Simulation summary

At the HSE06 level, SrCd2Br6 (space group P-31m, No. 162) shows a calculated least direct gap of 4.22 eV.